Calculated properties

transition-state theory on ωB97M-V//r2SCAN+rVV10 predicts that the reaction Mo(NtBu)2(NMe2)* + H2 → MoH(NtBu)(NHtBu)(NMe2)* on methylated amorphous SiO2 (a model of SiOCH), with 2.8 Si-CH3 and 1.4 OH per nm², carrying the product of O-H* + Mo(NtBu)2(NMe2)2 → O-Mo(NtBu)2(NMe2)* + HNMe2 (at a gas pressure of 10 Pa, in a 1.45 nm² simulation cell) (remark: not checked against measurements; one patch of a glass that a learned potential made; the product can fall back, so it assumes a further step that takes 1 s; the reference surface relaxed to a lower form; the slab may have a lower form; with estimated vibrations) has a log10 of net reaction events per site per second at 150 °C, disregarding competing reactions of -17.1, a log10 of net reaction events per site per second at 250 °C, disregarding competing reactions of -13.4, a log10 of net reaction events per site per second at 350 °C, disregarding competing reactions of -11.0 and a log10 of net reaction events per site per second at 450 °C, disregarding competing reactions of -10.7.
transition-state theory on r2SCAN+rVV10 gives the reaction C11H19O2* + H2 → Hthd + H* at a full inhibitor layer of 2,2,6,6-tetramethyl-3,5-heptanedione (enol) (bound by Hthd + NH2* → C11H19O2* + NH3; 1.7 per nm²) on a-Si$_{3}$N$_{4}$ surface bearing 4.3 NH$_{2}$ groups and 4.3 NH groups per nm² (at a gas pressure of 10 Pa, in a 1.16 nm² simulation cell) (remark: this method missed its lab check on layers' densities and losses; crowded by its periodic images; its edge-sharing tetrahedra may be unusually reactive; one patch of a glass that a learned potential made; the slab has a lower form) a log10 of net reaction events per site per second at 150 °C, disregarding competing reactions of -21.7, a log10 of net reaction events per site per second at 250 °C, disregarding competing reactions of -17.2, a log10 of net reaction events per site per second at 350 °C, disregarding competing reactions of -14.1 and a log10 of net reaction events per site per second at 450 °C, disregarding competing reactions of -11.9.